Q: What does LDA give for TaNbW6 in P4/mmm (remark: doubtful: the k-mesh, or the interpolation on it, may be too coarse)?
A: The density of states within about 0.2 eV of the Fermi level is 0.394 states/eV per atom.

Task: estimate the HSE06 result for tetragonal zinc orthotitanate (+0.75% biaxial strain parallel to (001)).
Answer: theoretical band gap 4.2 eV
In experiments on unstrained Zn2TiO4 (cubic inverse spinel, Fd-3m), the optical gap is 3.56 eV (direct Tauc plot, phase assigned within multiphase powder, diffuse reflectance Tauc plot).

Task: estimate the PBEsol result for Ca4Ir2Ni2AlGa in C2.
Answer: mean distance from the Ni site to its 3 nearest neighbours 2.490 Å

Task: estimate the HSE06@PBE result for Y4SiO8 in C2/m (P = 1.5 GPa).
Answer: theoretical smallest direct gap 5.325 eV

Task: estimate the LAK result for LiLuNiGe in F-43m (at the lattice parameters of LiLuNiSi).
Answer: electron effective mass 0.52 m_e

Task: estimate the MACE-MPA-0 (machine-learned potential) result for Cs4CdZnPb2 in C2/m.
Answer: formation energy -0.1 eV/atom

Q: What does SevenNet-l3i5 (machine-learned potential) give for LaYAg3Zn in Cm?
A: The volume is 23 Å³/atom.

Task: estimate the HSE12s result for lead manganese tungstate in Fm-3m.
Answer: largest spin moment on one atom 4.598 μB

Task: estimate the PBEsol result for RePd2Co in I4/mmm (at the lattice parameters of MnPd2Co) (remark: doubtful).
Answer: magnetocrystalline anisotropy (positive for an easy axis) 0.035 meV/atom and magnetocrystalline anisotropy per volume (positive for an easy axis) 0.417 MJ/m³

Task: estimate the PBEsol result for MgLa2SnO6 in R-3.
Answer: volume 13 Å³/atom

Task: estimate the LAK result for Ti3Pt2NiSi3 in P3m1 (uniaxial strain ∥ [11-20]: -2%).
Answer: hole mass (harmonic mean over directions) 0.895 m_e

Q: What does HSE06+D3(BJ) give for C3Cl6 in P-1 (remark: doubtful)?
A: The hole mass (harmonic mean over directions) is 4.180 m_e.